Simulation summary

1. AsCaGaO (P6_3mc, No. 186), [0001]–[1-100] shear strain: +0.75%: r2SCAN hole mass (harmonic mean over directions) 0.235 m_e, energy relative to the unstrained cell 0.109 meV/atom, shear stress 0.246 GPa
2. LuZrNO2 (Imma): PBEsol hole mass (harmonic mean over directions) 0.311 m_e, median energy of the optical transitions 5.577 eV
3. As7BiO12 (P1, No. 1): rev-vdW-DF2 hole mass (harmonic mean over directions) 2.328 m_e
4. BrClGa2Te2 (Cm, No. 8), lattice fixed to that of Al2Te2ClBr: vdW-DF-cx hole mass (harmonic mean over directions) 0.436 m_e
5. AlO8RbSe2 (P-3m1, No. 164), at 16 GPa: optB88-vdW (remark: doubtful) hole mass (harmonic mean over directions) 2.229 m_e
6. BaCuPSe4 (I-4, No. 82): PBEsol+D3(BJ) hole mass (harmonic mean over directions) 0.575 m_e
7. AuOSY (Cmme, No. 67), (001) biaxial strain, ε = -1%: GLLB-SC hole mass (harmonic mean over directions) 0.358 m_e
8. Zn7Se6Te (R3m): PBEsol hole mass (harmonic mean over directions) 0.263 m_e
9. GdVO4 (I41/amd), +1% uniaxial strain along [110]: PBEsol (remark: doubtful) hole mass (harmonic mean over directions) 5.415 m_e
10. C (C2/m, No. 12), uniaxial [100] strain of +1%: r2SCAN hole mass (harmonic mean over directions) 0.503 m_e, energy relative to the unstrained cell 2.069 meV/atom, uniaxial stress, positive in tension 11.21 GPa [expt.: C (diamond, Fd-3m): hole mass 1.1 m_e (single crystal, 1e+16 carriers per cm³, 300 K, type IIb, p-type, optical)]
11. elpasolite Cl6Cs2NaYb: rSCAN (remark: doubtful) hole mass (harmonic mean over directions) 1.885 m_e
12. C26H26Br2N2S3 (P-1, No. 2): MS0 (remark: doubtful) hole mass (harmonic mean over directions) 7.372 m_e